First-principles data

## Ni₄Zn₃Sn (I4/mmm)
r2SCAN meta-GGA results
Ni 3d partial density of states at the Fermi level per eV per Ni atom: 0.77
Zn 3d partial density of states at the Fermi level per eV per Zn atom: 0.011
Sn 5s partial density of states at the Fermi level per eV per Sn atom: 0.054
Sn 5p partial density of states at the Fermi level per eV per Sn atom: 0.44

## Rb₂Li₂GeO₄ (P-1)
HSE06 hybrid DFT results
computed band gap: 5.29 eV

## Co₆Be₅Si (Cmmm)
r2SCAN meta-GGA results
Co–Be nearest-neighbor distance: 2.22 Å
Co–Si nearest-neighbor distance: 2.27 Å

## PuTc₄As₂ (Cmmm)
r2SCAN meta-GGA results
ρ × λ (worst axis): 194 ×10⁻¹⁶ Ω m²

## Sr₂BiRuO₆ (P2₁/c)
r2SCAN meta-GGA results
magnitude of the Bi quadrupole coupling constant: 43.2 MHz
highest nuclear quadrupole resonance frequency of bismuth: 7.13 MHz
V_zz(Ru): 0.73 ×10²¹ V/m²
asymmetry parameter η of the Ru EFG tensor: 0.67
magnitude of the Ru quadrupole coupling constant: 8.10 MHz
highest nuclear quadrupole resonance frequency of ruthenium: 2.26 MHz

## CsCuBr₂Cl (I4/mmm)
r2SCAN+rVV10 results
hull distance: 0.0 meV/atom
cohesive energy (E_coh): 3.08 eV per atom
crystal density: 4.60 g/cm³

## Ga2GeS4 (Cccm)
HSE06 hybrid DFT results
computed minimum direct band gap: 2.89 eV
computed SOC-corrected band gap: 2.78 eV

## Ca3AgGa3 (C2/m)
r2SCAN meta-GGA results
volume: 24.5 Å³ per atom

## Ni₅GeTe₂ (I4/mmm)
r2SCAN+rVV10 results
elastic tensor component C11: 147 GPa
elastic tensor component C12: 16.8 GPa
elastic tensor component C13: 31.7 GPa
elastic tensor component C33: 59.3 GPa
elastic tensor component C44: 36.0 GPa
elastic tensor component C66: 42.7 GPa

## CsHBrCl (Ima2)
r2SCAN+rVV10 results
CBM effective mass: 0.43 mₑ

## Zr₃Ni₂Cu₄ (P-62m)
r2SCAN meta-GGA results
imaginary part of the dielectric constant due to interband transitions at 0.5 eV: 112
imaginary part of the dielectric constant due to interband transitions at 0.75 eV: 74
imaginary part of the dielectric constant due to interband transitions at 1 eV: 37
imaginary part of the dielectric constant due to interband transitions at 1.25 eV: 29
imaginary part of the dielectric constant due to interband transitions at 1.5 eV: 19
imaginary part of the dielectric constant due to interband transitions at 2 eV: 19

## Sc₄RhAgAu₂ (R-3m)
r2SCAN meta-GGA results
average atomic basin volume of scandium from Bader analysis: 11.0 Å^3
average atomic basin volume of rhodium from Bader analysis: 26.1 Å^3
average atomic basin volume of silver from Bader analysis: 23.9 Å^3
average atomic basin volume of gold from Bader analysis: 28.1 Å^3

## CaP₂O₆ (C2/c)
r2SCAN meta-GGA results
P 3p orbital occupancy per atom: 1.1
band center ε_3p − E_VBM of occupied P states: -5.49 eV
O 2p orbital occupancy per atom: 5.1
band center ε_2p − E_VBM of occupied O states: -2.64 eV

## Ca₂Au₄GaAl₃ (P-4m2)
r2SCAN meta-GGA results
incompressibility: 88 GPa

## Mg₃₀AlSnO₃₂ (P4/mmm)
HSE06 hybrid DFT results
magnitude of the largest Sn magnetic moment within atomic spheres: 0.12 μB

## NaCeMoO₄ (Imma)
r2SCAN+U results
m_h* (∥ c): 4.1 mₑ
hole effective mass along b: 6.3 mₑ
a-axis hole effective mass: 9.8 mₑ

## CsNdHgSe₃ (Cmcm)
r2SCAN+rVV10 shifted to the HSE06 gap results
n_a(589 nm): 2.70
real part of the refractive index for E ∥ b at 589 nm: 2.53
index of refraction along c at a wavelength of 589 nm: 2.78

## Y₇Co₂Bi₂ (Imm2)
r2SCAN meta-GGA results
largest on-site spin moment (sphere-integrated): 1.37 μB
total energy of the lowest non-AM ordering minus that of the lowest AM ordering: -8.8 meV per magnetic atom

## perovskite NaMgH₃
r2SCAN meta-GGA results
magnitude of the Mg quadrupole coupling constant: 0.513 MHz
highest nuclear quadrupole resonance frequency of magnesium: 0.147 MHz

## BaCu2S2 (Fddd)
r2SCAN meta-GGA results
Cu–S nearest-neighbor distance: 2.35 Å
Ba–S nearest-neighbor distance: 3.17 Å

## Hf₂Co₃Ga (P6₃/mmc)
r2SCAN meta-GGA results
size of the spin moment per cobalt atom with spin-orbit interaction included: 1.43 μB

## Ti₅Ru₆Ga (Immm)
r2SCAN meta-GGA results
ρ × λ (worst axis): 26.2 ×10⁻¹⁶ Ω m²

## Ca₈P₅Br (I-4)
r2SCAN meta-GGA results
volume: 24.2 Å³ per atom

## LaIrGeSi (Cmcm)
r2SCAN meta-GGA results
imaginary part of the dielectric constant due to interband transitions at 3 eV: 11
imaginary part of the dielectric constant due to interband transitions at 5 eV: 9.3